Computed values

formula & system & theory & remark & log10[k(250 °C)/s⁻¹] for the adsorbed precursor state reacting & log10 of the reverse rate constant in s⁻¹ at 250 °C & log10 γ (γ = reaction probability per collision) at 250 °C \\
\hline
a-HfO2 with an OH site density of 6.7 sites/nm² & reaction O-H* + Hf(NO3)4 → O-Hf(NO3)3* + HNO3 at a full inhibitor layer of bis(dimethylamino)dimethylsilane (bound by SiMe2(NMe2)2 + H* → SiC4H12N* + C2H7N; 1.7 per nm²), 1.19 nm² cell, gas at 10 Pa & transition-state theory on HSE06-D3(BJ)//r2SCAN+rVV10 & not checked against measurements; an unconfirmed saddle; one patch of a glass that a learned potential made; with estimated vibrations & 11.7 & 10.2 & -0.8 \\